First-principles data

When interstitial H in DyOF in R-3m is calculated with r2SCAN with HSE06 band edges (remark: 4f levels left out), the (-/+) thermodynamic transition level above the valence band edge is 3.81 eV and the (-/+) thermodynamic transition level below the conduction band edge is 2.85 eV.

When Mg on Y's site in Cs3Y(PO4)2 in P21 (site 2a at 0.34 0.79 0.34) is calculated with r2SCAN with HSE06 band edges (remark: further charges may be stable), the (-/0) thermodynamic transition level above the valence band edge is 1.86 eV and the (-/0) thermodynamic transition level below the conduction band edge is 4.39 eV.